DFT results

Calculations on the etch step CF3I(g) → CF3 (on 1 O) + I (on 3 In) (CF3I breaking its C-I bond) on bixbyite-structured In₂O₃ (111) surface without adsorbates (1.78 nm² slab model) with transition-state theory on HSE06-D3(BJ)//r2SCAN+rVV10 (remark: not checked against measurements) yield a log10 of the rate of crossing the barrier in s⁻¹ (from the gas at 1 Torr, per free site, 250 °C) of -6.1, a log10 of the rate of crossing the barrier in s⁻¹ (from the gas at 1 Torr, per free site, 600 °C) of -2.9, a log10 of the rate constant of crossing the barrier in s⁻¹ (from the adsorbed state, 25 °C) of -13.9, a log10 of the rate constant of crossing the barrier in s⁻¹ (from the adsorbed state, 250 °C) of -2.5 and a log10 of the rate constant of crossing the barrier in s⁻¹ (from the adsorbed state, 600 °C) of 3.6.
Calculations on the reaction O-Fe(acac)2* + H2O → O-Fe(OH)(acac)* + Hacac (co-reactant's ligand exchange; following O-H* + Fe(acac)3 → O-Fe(acac)2* + Hacac; the grafted Fe is bonded to one O of the surface) on hydroxylated α-cristobalite SiO₂(101) with 4.9 single silanols per nm² (lateral cell area of 1.63 nm²) with transition-state theory on ωB97M-V//r2SCAN+rVV10 (remark: r2SCAN+rVV10 missed its lab check on barriers; a higher saddle may lie on the way; a lower path may exist; the products lie above the transition state) yield a log10 of the rate of crossing the barrier in s⁻¹ (from the gas at 1 Torr, per free site, 100 °C) of -1.9, a log10 of the rate of crossing the barrier in s⁻¹ (from the gas at 1 Torr, per free site, 200 °C) of -1.2, a log10 of the rate of crossing the barrier in s⁻¹ (from the gas at 1 Torr, per free site, 300 °C) of -0.8, a log10 of the rate of crossing the barrier in s⁻¹ (from the gas at 1 Torr, per free site, 400 °C) of -0.5, a log10 of the rate constant of crossing the barrier in s⁻¹ (from the adsorbed state, 100 °C) of -0.1 and a log10 of the rate constant of crossing the barrier in s⁻¹ (from the adsorbed state, 200 °C) of 2.6.